GeSSe (P3m1); r2SCAN+rVV10; formation energy: -0.2 eV per atom
La2 N1 P1 (R3̄m, no. 166); PBE; formation energy: -1.3 eV per atom